Computed values

formula  symmetry  case  functional  remark  result
Cl15Li31MnO8Se  P2, #3  -  HSE06  -  calculated band-gap energy 4.3 eV
In4S3  Pnnm, #58  -  HSE06  -  calculated smallest direct band-gap energy Eg,dir 1.04 eV
As2In6SSe5  P1, #1  -  a search for surface states (r2SCAN+rVV10)  -  calculated band gap narrowing due to unoccupied surface states 0.00 eV; calculated energy by which filled surface states extend into the bandgap 0.00 eV; calculated total extent of surface states into the band gap 0.00 eV
Li47TcO24  Pm  -  r2SCAN  -  mean atomic volume 8 Å^3/atom
O50Si24  R3m, #160  -  HSE06  -  calculated smallest direct band-gap energy Eg,dir 5.43 eV
NiBe (nickel beryllide)  Pm-3m, #221  -  r2SCAN  the magnetic order is undecided  maximum atomic magnetic moment μ_max 0.08 μ_B; μ_0M_s 0.05 T; abs((N_↑ − N_↓)/(N_↑ + N_↓)) at EF 31 %; ferromagnetic stabilization energy relative to the lowest competing magnetic order 1 meV per magnetic atom
O12SW3  P1, #1  -  HSE06+D3  -  formation energy per atom -1.8 eV/atom
(11-20) Cu3LiO6Zr2 surface  P63/mcm, #193  -  r2SCAN  -  surface formation energy 0.8 J/m2
Sc4TcPt11  I4/mmm  neutral Sc vacancy  r2SCAN  -  net magnetic moment of the vacancy supercell relative to the pristine supercell 1.2 μ_B
HfCu6Ga6  Immm  -  r2SCAN  -  G-modulus 72 GPa; Young's modulus 183 GPa
(100) CaNi2O4 surface  Pbcm, #57  -  r2SCAN  -  surface formation energy 1.0 J/m2
Lu4N17Na2PSi8  Cm, #8  -  r2SCAN  -  bulk modulus K 188 GPa